Simulation summary

Crystal, Space group, Case, measured, Functional, Remark, Result
wurtzite CdSe, P63mc, "(10-10) surface, 11.2 Å film", "CdSe (hexagonal, P63mc): electron affinity = 4.95 eV", HSE06@PBE, -, electron affinity 4.28 eV
Pb₂HfTiO₆, "Pmm2, orthorhombic", "F atom occupying an O lattice site (F(O)) (site 5 of 5), 8.33% F", -, PBE0, doubtful, net spin moment of the cell 0.250 μB; largest spin moment on one atom 0.119 μB
CuGaBr₄, "P2/m, monoclinic", -, -, PBE+D3(BJ), -, volume 24.7 Å³/atom
LaNi₂Si, "R-3m, rhombohedral", "(11-20) face, 4.0 Å film", -, DFT (PBEsol), -, surface energy 1.65 J/m2
2H-SnS₂, "P-3m1, trigonal", "sheet, 3 layers", "SnS2 (P-3m1): electron affinity = 4.16 eV (single crystal, 300 K, slight surface contamination, possible band bending, XPS and IPES)", DFT (PBE), -, electron affinity 5.24 eV
MoSTe, "P-3m1, trigonal", "N atom occupying a S lattice site (N(S)), under -0.8% of biaxial strain in the (0001) plane (on the ordered crystal's own axes), 1 in 8", -, MACE-MPA-0+D3(BJ) (machine-learned potential), -, substitution energy 2.11 eV
AlN, "P-6m2, hexagonal", "sheet, 2 layers", "AlN (P63mc): ionisation energy = 9.5 eV (air-exposed epitaxial film, unchanged after sputter and anneal, synchrotron ARUPS)", DFT-LDA, doubtful, ionization energy 5.87 eV
Ag₂Mg₂CO, "R3m, rhombohedral", "P atom occupying a C lattice site (P(C)), under -0.8% of biaxial strain in the (0001) plane (on the ordered crystal's own axes), 1 in 4", -, DFT (r2SCAN), doubtful: it includes the strain energy of another functional's geometry, substitution energy -2.12 eV
Sb₄Te₃Se₃, "P1, triclinic", "neutral Se monovacancy (V(Se)) (site 3 of 3), 30-atom cell", -, DFT-LDA, -, mean outward shift of the defect site's first shell of neighbours -0.064 Å; largest shift of a host atom 0.373 Å
WMo₂CrN₄, "P-3m1, trigonal", "(11-20) face, 5.6 Å film", -, DFT-LDA, doubtful, mean distance to the nearest neighbour 1.997 Å; distance between the film's outermost nuclei 4.068 Å; shortest distance between two atoms 1.874 Å
NbMo₃C₂N₂, "P3m1, trigonal", "P atom occupying a C lattice site (P(C)) (next to 6 Mo), 1 in 8", -, PET-OMAD-S (machine-learned potential), -, substitution energy 0.13 eV
In2AlSb3, I-4m2, -, -, PBEsol+D3(BJ), -, calculated band gap 0.19 eV
HfTiV₂O₈, "C222, orthorhombic", -, -, DFT (PBEsol), -, energy of formation -2.87 eV/atom
InSbTeSe₂, -, sheet, -, vdW-DF-cx, doubtful, electron affinity 5.06 eV
VS₂, "P-3m1, trigonal", "sheet, 1 layer", -, PBE+D3(BJ), -, energy of formation -0.87 eV/atom
SnGe₃Si₄C₈, "R3m, rhombohedral", -, -, PET-MAD-S 1.6 (machine-learned potential), -, elastic constant C44 136.8 GPa; highest zone-centre vibration of the computed cell 835.3 cm⁻¹; energy of mixing from SnSiC2 and GeSiC2 in the R3m structure 19.30 meV/atom
Na₂CaOF₂, "P4/mmm, tetragonal", "neutral Ca monovacancy (V(Ca)), 24-atom cell", -, DFT (PBE), -, mean outward shift of the defect site's first shell of neighbours 0.183 Å; largest shift of a host atom 0.520 Å
Cu, -, "(110) face, 8.7 Å film", -, WC, -, density of states within about 0.2 eV of the Fermi level 0.281 states/eV per atom
Ni3In2Bi2, C2/m, "(001) surface, 15.4 Å film", -, vdW-DF-C09, -, surface energy 1.13 J/m2
CaAlAs, "P3m1, trigonal", -, -, DFT (PBEsol), -, energy of formation -0.61 eV/atom
Sc2TaNbO8, Immm, -, -, DFT (PBEsol), -, transverse speed of sound in a polycrystal 4.035 km/s; elastic Debye temperature 589.1 K
Cd₂Sn₂As₃P, "C2, monoclinic", -, -, DFT (PBEsol), -, energy of formation -0.08 eV/atom
Ti₂Co₃Al₃, "R3m, rhombohedral", "(11-20) face, 4.1 Å film", -, DFT (PBEsol), -, density of states within about 0.2 eV of the Fermi level 1.081 states/eV per atom; spin polarisation near the Fermi level -31.96 %; largest spin moment on one atom 1.827 μB
W2CoAl5, P4/mmm, "Ga substituting for Al (next to 8 Al and 4 W), 1 in 20", -, MACE-MPA-0 (machine-learned potential), -, substitution energy 0.26 eV